| Compound | Space group | System | Method | Result |
|---|---|---|---|---|
| rock salt LiH | - | -1% biaxial strain parallel to (111) | DFT-PBEsol | calculated band gap 2.71 eV |
| Sn3S2Se4 | R3 | at 1 GPa | PBE+D3(BJ) | lattice constant a 6.526 Å; lattice constant c 17.45 Å; density 5.700 g/cm³; mean distance to the nearest neighbour 2.647 Å; shortest distance from S to its first shell of neighbours 2.604 Å; longest distance from S to its first shell of neighbours 2.608 Å |